Computed values

DFT (PBEsol) predicts that planar-constrained hexagonal h-Al₀.₆₇Sc₀.₃₃N with 4.17% of the cations replaced by Zn and 4.17% by Ti (σ = 0, single SQS configuration, Al₂₈Sc₁₆Ti₂Zn₂N₄₈) (remark: not checked against measurements) has a cell length a of 3.445 angstrom and a unit-cell edge c of 4.289 angstrom.
rev-vdW-DF2//PBE0-D3(BJ) gives the gas-phase reaction Ni(Me-amd)2 → Ni(Me-amd) + Me-amd (Me-amd: N,N'-dimethylacetamidinate) (remark: not checked against measurements) a 298 K enthalpy of reaction of 378.1 kJ/mol.